Simulation summary

compound & case & functional & remark & result \\
\hline
α-cristobalite SiO$_2$(101) slab bearing 4.9 single silanols (≡Si-OH) per square nanometer of surface & band of the symmetric C-H stretch of CH2 bonded to C and Mo (one mode per cell) at the reacting site after the step O-MoCl4* + AlEt3 → O-MoEtCl3* + AlEt2Cl (earlier: MoCl5 binds at O-H and loses Cl as HCl), computational cell 1.6 nm² in area & GGA-PBEsol & another conformer than in r2SCAN+rVV10; the product may have lower forms & mean length of the stretching bonds 1.105 Å \\
bare Al(111) & band of the antisymmetric Al-N stretch of N bonded to two Al and two C (mixed with the skeletal bend at N bonded to two Al and two C; one mode per cell) at the reacting site after the step SiMe3* → SiMe2* + Me* (earlier: SiMe3(NMe2) dissociates at its bond to NMe2), 1.1 nm² cell & rev-vdW-DF2 & the product may have lower forms & mean length of the stretching bonds 2.016 Å \\
TiN(100), clean surface & band of the antisymmetric Si-C stretch of CH3 bonded to Si (mixed with the rock of CH3 bonded to Si; N-Si stretch of Si bonded to three C and N; the higher in wavenumber of 2 such; one mode per cell) at the reacting site after the step SiMe3Cl → SiMe3* + Cl*, computational cell 1.2 nm² in area & GGA-PBEsol & the product may have lower forms & mean length of the stretching bonds 1.889 Å \\
hydroxylated monoclinic HfO2(-111), with 2.3 terminal OH and 2.3 bridging OH per nm² & band of the antisymmetric C-H stretch of CH3 bonded to Al and Hf (one mode per cell) at the reacting site after the step O-H* + AlMe3 → O-AlMe2* + CH4, 1.3 nm² cell & rev-vdW-DF2 & the product may have lower forms & mean length of the stretching bonds 1.102 Å \\
hydroxylated α-Al$_2$O$_3$(0001) (15.3 bridging OH/nm²) & band of the O-H stretch of hydrogen-bonded OH bonded to three Al (one mode per cell) at the reacting site after the step O-SiMe3* + AlMe3 → O-AlMe2* + SiMe4 (earlier: SiMe3(NMe2) binds at O-H and loses NMe2 as HNMe2), computational cell 1.4 nm² in area & rev-vdW-DF2 & the product may have lower forms & mean length of the stretching bonds 1.007 Å \\
amorphous InGaZnO$_4$ with 6.9 OH/nm² & band of the Ga-O stretch of O bonded to Ga, Hf, In and Zn (mixed with the Zn-O stretch of O bonded to Ga, Hf, In and Zn; one mode per cell) at the reacting site after the step O-HfCl3* + H2O → O-HfCl2(OH)* + HCl (earlier: HfCl4 binds at O-H and loses Cl as HCl), computational cell 1.2 nm² in area & GGA-PBEsol & one small patch, and a learned potential made the glass; other bonds also changed, which the equation doesn't show; the product may have lower forms & mean length of the stretching bonds 1.944 Å \\
clean W(110) & band of the Mo-O stretch of O bonded to Mo and W (one mode per cell) at the reacting site after the step MoOCl4 → MoOCl3* + Cl*, computational cell 1.1 nm² in area & r2SCAN+rVV10 & the product may have lower forms & mean length of the stretching bonds 1.969 Å; Cartesian force constant between the bond's two atoms (along the bond) 9.3 eV/Å² \\
clean SnO$_2$(110) (rutile) & band of the antisymmetric Sn-O stretch of O bonded to Hf and three Sn (the higher in wavenumber of 2 such; one mode per cell) at the reacting site after the step HfCl4 → HfCl3* + Cl*, computational cell 1.3 nm² in area & r2SCAN+rVV10 & the product may have lower forms & mean length of the stretching bonds 2.140 Å; Cartesian force constant between the bond's two atoms (along the bond) 4.4 eV/Å² \\
GaAs(110) with 1 ML OH atop surface Ga and 1 ML H atop surface As (one per site) & band of the Ga-O stretch of O bonded to Ga and Si (mixed with the Si-O stretch of O bonded to Ga and Si; one mode per cell) at the reacting site after the step O-H* + SiMe3(NMe2) → O-SiMe3* + HNMe2, computational cell 1.4 nm² in area & GGA-PBEsol & the product may have lower forms & mean length of the stretching bonds 1.809 Å \\
amorphous Si$_3$N$_4$ at surface coverages of 4.3 nm⁻² for NH$_2$ and 4.3 nm⁻² for NH & band of the N-H stretch of weakly hydrogen-bonded NH bonded to two Si (one mode per cell) at the reacting site after the step N-H* + Hf(NMe2)4 → N-Hf(NMe2)3* + HNMe2, computational cell 1.2 nm² in area & rev-vdW-DF2 & one small patch, and a learned potential made the glass; the product may have lower forms & mean length of the stretching bonds 1.018 Å \\
fluorinated MgO(111), with 13.1 bridging F per nm² & band of the antisymmetric Mg-F stretch of F bonded to three Mg (mixed with the Mg-F stretch of F bonded to three Mg; motion of the slab's own bonds; 15 modes per cell), computational cell 0.9 nm² in area & rev-vdW-DF2 & - & mean length of the stretching bonds 1.972 Å \\
clean Ru(0001) & band of the symmetric W-F stretch of F bonded to Ru and W (one mode per cell) at the reacting site after the step WF6 → WF5* + F*, computational cell 1.0 nm² in area & rev-vdW-DF2 & the product may have lower forms & mean length of the stretching bonds 1.984 Å \\
bare Mo(110) & band of the antisymmetric Co-C stretch of CH bonded to two C and Co (one mode per cell) at the reacting site after the step CoCp(CO)2 → Co(C5H5)(CO)* + CO*, 1.1 nm² cell & rev-vdW-DF2 & the product may have lower forms & mean length of the stretching bonds 2.091 Å \\
pristine Ge(100) in the p(2×2) asymmetric-dimer structure & band of the C-C stretch of CH3 bonded to C (mixed with the rock of CH3 bonded to N; the highest in wavenumber of 3 such; one mode per cell) at the reacting site after the step Hf(NEtMe)4 → Hf(NEtMe)3* + NEtMe*, computational cell 1.3 nm² in area & GGA-PBEsol & another conformer than in r2SCAN+rVV10; the product may have lower forms & mean length of the stretching bonds 1.509 Å \\
dimerized Si(100) slab (2×1 reconstruction, one terminal H per dimer atom) & band of the antisymmetric C-H stretch of CH2 bonded to two C (one mode per cell) at the reacting site after the step Si-H* + Ru(EtCp)(dmpd) → Si-Ru(EtCp)* + Hdmpd (dmpd = 2,4-dimethylpentadienyl), computational cell 1.2 nm² in area & GGA-PBEsol & the product may have lower forms & mean length of the stretching bonds 1.108 Å \\
hydroxylated (001)-oriented monoclinic ZrO$_2$ surface with 7.5 × 10¹⁴ bridging OH/cm² & band of the antisymmetric Zr-O stretch of O bonded to Hf and two Zr (mixed with the skeletal bend at Hf bonded to three Cl and three O; one mode per cell) at the reacting site after the step O-H* + HfCl4 → O-HfCl3* + HCl, computational cell 1.1 nm² in area & r2SCAN+rVV10 & the product may have lower forms & mean length of the stretching bonds 2.054 Å; Cartesian force constant between the bond's two atoms (along the bond) 8.7 eV/Å² \\
(2×2)-O/Ir(111), 0.25 ML in fcc hollow sites & band of the Ru-C stretch of CH bonded to two C and Ru (one mode per cell) at the reacting site after the step RuCp2 → C10H9Ru* + H* (RuCp2 dissociates at a C-H bond of a ring), computational cell 1.0 nm² in area & rev-vdW-DF2 & the product may have lower forms & mean length of the stretching bonds 2.181 Å \\
clean Rh(111) & band of the C-C stretch of CH bonded to two C and Ru (the higher in wavenumber of 2 such; 2 modes per cell) at the reacting site after the step RuCp2 → Ru(C5H5)* + C5H5*, computational cell 1.0 nm² in area & r2SCAN+rVV10 & the product may have lower forms & mean length of the stretching bonds 1.426 Å; Cartesian force constant between the bond's two atoms (along the bond) 28.0 eV/Å² \\
hydroxylated hexagonal La2O3(0001), with 10.0 OH per nm² & band of the Hf-O stretch of O bonded to Hf and three La (mixed with the skeletal bend at La bonded to eight O; one mode per cell) at the reacting site after the step O-HfCl3* + H2O → O-HfCl2(OH)* + HCl (earlier: HfCl4 binds at O-H and loses Cl as HCl), 1.2 nm² cell & GGA-PBEsol & one of several forms of this termination; the product may have lower forms & mean length of the stretching bonds 1.969 Å \\
AlN(10-10) with 1 ML NH$_2$ atop surface Al and 1 ML H atop surface N (one per site) & band of the Al-N stretch of NH2 bonded to Al and Hf (one mode per cell) at the reacting site after the step N-H* + Hf(NMe2)4 → N-Hf(NMe2)3* + HNMe2, computational cell 0.9 nm² in area & rev-vdW-DF2 & the product may have lower forms & mean length of the stretching bonds 1.884 Å \\